Calculated properties

At the PET-OMat-S (machine-learned potential) level, Pb6S2Te3Se in Cm shows a ΔHf of -0.47 eV atom⁻¹.
According to HISS, Ag3AuCu2Sn2 in Amm2 has a calculated Eg of 0.00 eV.
According to r²SCAN+D3(BJ), VNb3O10 in Pm has a D_calc of 4.313 g/cc, an average nearest-neighbor distance of 1.807 angstrom, a unit cell dimension a of 3.982 angstrom, a b of 3.756 angstrom, a c-axis lattice parameter of 12.61 angstrom and a conventional unit cell angle β of 90.09 degrees.
At the vdW-DF-cx level, CdLa2O2 in I4/mmm shows a DOS within ~0.2 eV of EF of 0.580 states/eV per atom, a Hill shear modulus of 28.96 GPa, a VRH-averaged elastic modulus E of 75.23 GPa, an elastic constant C11 of 112.7 GPa, an elastic constant C12 of 46.10 GPa and an elastic constant C13 of 43.49 GPa.
According to r²SCAN+SOC, Zn2BeTe3 in P3m1 (external pressure of 2 GPa) has a mean atomic volume of 25.7 Å3/atom.
According to hybrid DFT (HSE06), PbSi3Ge4 in R3m (-1.5% biaxial strain parallel to (0001)) has a calculated Eg of 0.00 eV.
According to hybrid DFT (HSE06), Cd2RaSb2 in P-3m1 (external pressure of 6 GPa) has a mean atomic volume of 30.2 Å3/atom.
According to DFT (r2SCAN), Ta6C5 in C2/m (+2% biaxial strain parallel to (001)) has a unit cell dimension a of 5.554 angstrom, a b of 9.632 angstrom, a c-axis lattice parameter of 5.388 angstrom, a D_calc of 14.08 g/cc, an average nearest-neighbor distance of 2.161 angstrom and a distance from carbon to the closest atom in its first coordination shell of 2.127 angstrom.
At the hybrid DFT (HSE06) level, cadmium oxide in I4/m (+1.2% uniaxial deformation along [100]) shows a calculated direct band gap of 1.598 eV, a strain-induced change in total energy of 0.476 meV per atom and a uniaxial stress (tension positive) of 0.681 GPa. Measurements on CdO (Fm-3m) find a smallest direct gap of 2.26 eV (polycrystal, optical, degenerate n-type, annealed at 900 C, Burstein-shifted, photocurrent spectroscopy).
According to hybrid DFT (HSE06), AgPt2Zn in I-4m2 has a mean atomic volume of 15.4 Å3/atom.
According to SG4, AlLa2Mg in Fm-3m (same cell size and shape as MgY2Al) has a lowest q = 0 optical phonon frequency ν_opt (minus sign if imaginary) of 144.5 cm^-1.
At the MACE-MPA-0 (machine-learned potential) level, ordered MgPb2S2.5Se0.5 in Pmm2 shows a ΔHf of -0.76 eV atom⁻¹.